{"formula": "ordered Zr₀.₅Ti₀.₅Se₂", "sg": "P2/m", "case": "ε_biax = +2.4% in the (100) plane", "xc": "GGA-PBEsol", "near-Fermi-level density of states (DOS, window half-width ≈ 0.2 eV) [states/eV per atom]": 0.152}
{"formula": "Ag₂Cl₃", "sg": "R3̄c", "xc": "PBE+D3(BJ)", "near-Fermi-level density of states (DOS, window half-width ≈ 0.2 eV) [states/eV per atom]": 0.987}
{"formula": "CrBiS₂Br₂", "sg": "Pmm2", "xc": "vdW-DF2", "near-Fermi-level density of states (DOS, window half-width ≈ 0.2 eV) [states/eV per atom]": 0.225, "near-E_F spin polarization [%]": 99.80, "largest local spin magnetic moment μ_spin [μ_B]": 3.165}
{"formula": "PtIrSi₄", "sg": "R3̄m", "case": "pressure: 2 GPa", "xc": "RPBE", "near-Fermi-level density of states (DOS, window half-width ≈ 0.2 eV) [states/eV per atom]": 0.201}
{"formula": "NbTiSr₂O₆", "sg": "P4/mmm", "case": "using the Sr₂ZrNbO₆ cell parameters", "xc": "optB88-vdW", "near-Fermi-level density of states (DOS, window half-width ≈ 0.2 eV) [states/eV per atom]": 0.239}
{"formula": "NiPdGe₂", "sg": "Pmn2₁", "case": "[001] axis strained by +4.5%, remaining dimensions unchanged", "xc": "GGA-PBEsol", "near-Fermi-level density of states (DOS, window half-width ≈ 0.2 eV) [states/eV per atom]": 0.317, "energy difference ΔE with respect to the unstrained lattice [meV atom⁻¹]": 16.95, "longitudinal stress in uniaxial tension (+) or compression (−) [GPa]": 7.697}
{"formula": "YCl (yttrium monochloride)", "sg": "R3̄m", "xc": "r²SCAN+D3(BJ)", "near-Fermi-level density of states (DOS, window half-width ≈ 0.2 eV) [states/eV per atom]": 1.810, "⟨v_F⟩ [10⁵ m/s]": 0.958}
{"formula": "SnAu₂InAg", "sg": "P3m1", "xc": "revPBE+SOC", "near-Fermi-level density of states (DOS, window half-width ≈ 0.2 eV) [states/eV per atom]": 0.350}